DFT results

crystal	space group	case	theory	remark	result
Nb<sub>4</sub>CN<sub>3</sub>	Fmm2, orthorhombic	-	HSE06	-	density of electronic states g(E) within roughly 0.4 eV on either side of the Fermi level 0.314 states/eV per atom; Hill shear modulus 218.9 GPa; E<sub>VRH</sub> 539.0 GPa; largest normal-mode wavenumber at the simulation cell's Brillouin-zone center 652.4 cm-1; excess enthalpy over a mechanical mixture of P-6m2 NbN and P-6m2 NbC -21.55 meV per atom; polycrystalline Poisson's ratio ν (Hill average) 0.232
Si<sub>2</sub>GeSn	R-3m, rhombohedral	-	HSE06	-	atomic volume 24 Å3/atom
rock-salt CdO	-	-	rVV10	-	density of electronic states g(E) within roughly 0.4 eV on either side of the Fermi level 0.337 states/eV per atom; largest normal-mode wavenumber at the simulation cell's Brillouin-zone center 368.4 cm-1
AuInSTe	I2<sub>1</sub>2<sub>1</sub>2<sub>1</sub>, orthorhombic	-	PBEsol+D3	doubtful: it includes the strain energy of another functional's geometry	E<sub>f</sub> -0.2 eV/atom
K2PoI6	I4/m	-	PET-MAD-S 1.6 (machine-learned potential)	-	atomic volume 44 Å3/atom
AgNCO	Cmcm	-	r2SCAN+D3(BJ)	without LO-TO splitting	highest phonon wavenumber at q = 0 (without LO–TO splitting) 2182 cm-1
Mg<sub>2</sub>Zn<sub>3</sub>Al	R-3m, rhombohedral	-	PBEsol	-	bulk resistivity × MFP, basal plane 10.67 10⁻¹⁶ Ω m²; out-of-plane (c-axis) ρλ product 9.137 10⁻¹⁶ Ω m²; polycrystalline Poisson's ratio ν (Hill average) 0.350; polycrystalline longitudinal sound velocity 4.659 km s⁻¹; polycrystalline transverse sound velocity 2.239 km s⁻¹; elastic-constant Debye temperature T<sub>D</sub> 293.7 K
LaAlTa<sub>2</sub>O<sub>8</sub>	P2/m, monoclinic	-	HSE06	-	calculated band gap 3.9 eV
ZrSnSe3Te	P3m1	-	rVV10	-	elastic constant C<sub>33</sub> 37.25 GPa; elastic constant C<sub>44</sub> 5.31 GPa; polycrystalline Poisson's ratio ν (Hill average) 0.321
CrGe	P2<sub>1</sub>3, cubic	+1.5% (001) biaxial strain	HISS	doubtful	E<sub>strained</sub> − E<sub>unstrained</sub> 1.540 meV per atom; avg. in-plane stress (+ = tension) 0.919 GPa
TaWSe3Te	P3m1	-	HSE06+D3(BJ)	-	calculated band gap 0.0 eV
In3Al2PAs4	R3m	-	PBEsol	-	bulk elastic modulus 64 GPa